1. low-density a-InGaZnO4 (ρ = 4.75 g/cm³), O atom (neighbours Ga at 1.86 Å (which has 4 O), Zn at 1.96 Å (4 O), In at 2.10 Å (4 O); 3.12 Å from the defect) at an O vacancy (charge +1; the missing O was bonded to 2 In and 1 Ga; nearest metals Ga at 1.9 Å, In at 2.0 Å, In at 2.5 Å, Ga at 3.3 Å and In at 3.7 Å): HSE06 on r2SCAN geometries (remark: not checked against measurements; a learned potential made the glass; this form is never the stable one in HSE06) Fermi contact coupling A_iso of ¹⁷O -47.5 MHz, smallest-magnitude principal value of the ¹⁷O hyperfine tensor -36.3 MHz, ¹⁷O HFC tensor principal value of intermediate magnitude -36.7 MHz, principal value of A(¹⁷O) with the largest magnitude -69.6 MHz